{"compound": "Ge (Fd-3m) with Sb on 1.85% of the Ge sites (8.1×10²⁰ cm⁻³)", "system": "periodic array of neutral dopants, at the undoped r2SCAN lattice, no spin-orbit coupling, conduction band edge taken at L", "method": "LAK on r²SCAN geometries", "remark": "not checked against measurements", "band velocity relative to the undoped band's (corrected for the array's band folding, at the Fermi surface)": 1, "spectral weight kept by the unfolded band (at the Fermi surface) [%]": 97, "share of the band on Sb (at the Fermi surface) [%]": 4.8, "share of the band on the replaced atom before doping (at the Fermi surface) [%]": 1.9}
{"compound": "the gas-phase ion-pair formation e⁻ + SiBr(NMe2)2 → Si(NMe2)2⁺ + Br⁻ + e⁻", "method": "r²SCAN-D4//ωB97X-D3(BJ)", "remark": "not checked against measurements", "thermochemical threshold energy at 0 K [eV]": 6.43}
{"compound": "asymmetric (1 -3 -1)/(-4 2 -1) interface between MnP-type RhSi grains misoriented by 78°", "method": "PBEsol + Landauer transport", "remark": "the same calculation in r2SCAN missed its lab check on pure metals' clean boundaries; a lower structure may exist", "specific resistance [fΩ m²]": 5.09, "mean electron reflection probability (incident from the (1 -3 -1) grain) [%]": 70.6, "mean electron reflection probability (incident from the (-4 2 -1) grain) [%]": 56.3, "Landauer conductance per area [×10¹⁵ S/m²]": 0.1245}
{"compound": "H3PO4-mediated B–O bond scission in the B2O3 model cluster B(OH)2-OB(OH)2 in water", "system": "3 further explicit waters, etchant at 1 mol/L, associative path", "method": "ωB97M-V/C-PCM//B3LYP-D4", "remark": "this method missed its lab check", "Gibbs energy barrier at 25 °C (largest rise from the reactants or any minimum reached first) [kJ/mol]": 44.7, "log10 of the Eyring rate per bond in s⁻¹ (25 °C, 1 mol/L of etchant)": 5.0}
{"compound": "Cu", "space_group": "Fm-3m, cubic", "system": "cleavage along a (111) plane doped with Y at Cu sites, 4.52 Y per nm² or 1 per 4 primitive cells of the plane, neutral cell, cut between atomic planes 2.06 Å apart", "method": "r²SCAN+rVV10 on r²SCAN geometries", "remark": "not checked against measurements", "change in the rigid work of separation per Y atom (from the pure crystal's) [eV]": -1.64, "peak traction (in rigid separation, estimated at r2SCAN's peak opening) [GPa]": 11.8, "relative change in the peak traction (from the pure crystal's, estimated at r2SCAN's peak opening) [%]": -50.9}
{"compound": "fluorinated wurtzite ZnO(10-10) with 11.9 F/nm²", "system": "reaction Zn(dmae)* + F* + Hdmae(g) → Zn(dmae)2* + HF(g) (dmae = 2-dimethylaminoethoxide) at a top Zn atom (originally bonded to 4 F and 1 O), 1.34 nm² cell", "method": "ωB97M-V//r²SCAN+rVV10", "remark": "not checked against measurements; the surface is metastable, as it has a lower form", "reaction energy of the ligand's uptake [eV]": -0.33}
{"compound": "gaseous Ru(PhEt)", "system": "name: (ethylbenzene)ruthenium", "method": "ωB97X-D3(BJ)", "Hirshfeld charge on the Ru atom [e]": 0.19, "Hirshfeld charge on the ethylbenzene ligand [e]": -0.18, "Hirshfeld spin population on the Ru atom": 1.88, "Hirshfeld spin population on the ethylbenzene ligand": 0.12}
{"compound": "wurtzite-type ZnO with magnesium substituted on 33.3% of the cation sites", "system": "(0001) film at -3% biaxial strain, one quasi-random Zn32Mg16O48 cell, uniform polarization reversal through the layered hexagonal structure", "method": "DFT (r2SCAN)", "spontaneous polarization (half the charge switched along c) [μC/cm²]": 95.3}
{"compound": "amorphous Ga-Zn-O with Ga:Zn = 1:1", "system": "Ga atom (neighbours O at 1.82, 1.83, 1.88 and 1.88 Å; nearest metal Ga at 3.01 Å; 4.22 Å from the defect) at an O vacancy (charge +1; the missing O was bonded to 2 Ga and 2 Zn; nearest metals Ga at 1.9 Å, Zn at 1.9 Å, Zn at 2.5 Å, Zn at 3.0 Å and Ga at 3.1 Å)", "method": "LAK on r²SCAN geometries", "remark": "not checked against measurements; a learned potential made the glass; the isotropic part lacks core polarization; this form is never the stable one in HSE06", "isotropic ⁶⁹Ga hyperfine coupling [MHz]": 83.0, "principal ⁶⁹Ga hyperfine value (smallest in size) [MHz]": 79.0, "principal ⁶⁹Ga hyperfine value (middle in size) [MHz]": 79.0, "principal ⁶⁹Ga hyperfine value (largest in size) [MHz]": 92.0}
{"compound": "MnP-type NiSi(010) / hcp Ti(0001) junction", "system": "listed from the bottom up, matched at 1:4 surface cells, strained by up to 2.7%, each crystal's close-packed rows turned from the last one's by 13°", "method": "r²SCAN + Landauer transport", "remark": "this method missed its lab check on sharp joins of pure metals; an idealized interface; a lower structure may exist", "specific resistance [fΩ m²]": 6.04, "mean electron reflection probability (incident from the lower NiSi) [%]": 77.8, "mean electron reflection probability (incident from the upper Ti) [%]": 81.0, "Landauer conductance per area [×10¹⁵ S/m²]": 0.1315}
{"compound": "ZnInGaO4", "space_group": "R3m, rhombohedral", "system": "arsenic atom occupying an indium lattice site (AsIn), ordered model, neutral, 1e20 defects/cm³", "method": "PBEsol (partly with r²SCAN force constants) + T-matrix and Boltzmann transport", "remark": "the same calculation in r2SCAN missed its lab check; the real, disordered material conducts heat much less well", "mean phonon-defect scattering rate (0.5 THz) [ns⁻¹]": 0.019, "mean phonon-defect scattering rate (1 THz) [ns⁻¹]": 0.31, "mean phonon-defect scattering rate (1.5 THz) [ns⁻¹]": 15, "mean phonon-defect scattering rate (2 THz) [ns⁻¹]": 40, "mean phonon-defect scattering rate (3 THz) [ns⁻¹]": 70, "mean phonon-defect scattering rate (4 THz) [ns⁻¹]": 48}
{"compound": "diffusion of the Ni vacancy along the Σ9 (221)[1-10] symmetric tilt grain boundary in CsCl-type NiAl", "method": "DFT (PBEsol)", "remark": "not checked against measurements", "segregation energy from the same defect in bulk NiAl (negative if bound) [eV]": -0.12}